a (11-20)-oriented WC-type niobium(III) nitride surface [#187] (8.8 Å thick film) was studied in GGA-PBEsol, where its work function equals 4.14 eV. When NbN (phase not stated) is measured, the work function is 3.92 eV.
Within GGA-PBEsol, ordered Hf0.2Ti0.2Zr0.6N [#44] is found to have a volume of 11.3 Å³/atom.
Within HSE, ordered W0.5Mo0.5S1.25Se0.75 [#6] is found to have a computed widest gap near the Fermi level of 1.317 eV and a computed gap between filled and empty levels of 1.317 eV.
Within GGA-PBE, an O atom occupying a F lattice site in griceite (lithium fluoride) (1 out of 16) is found to have a net spin moment of the cell of 1 μB and a largest spin moment on one atom of 0.793 μB.